Computed values

O vacancy with added 2 F near the interface of SiO2 on Si0.75Ge0.25(001) strained to Si, depth in a-SiO2 = 1.8 Å, relative to interface 1
functional: r2SCAN
remark: one site in one model; shallow levels aren't counted; its depth differs with its charge
stable charge state q for EF anywhere in the Si0.75Ge0.25 band gap: 0.00 e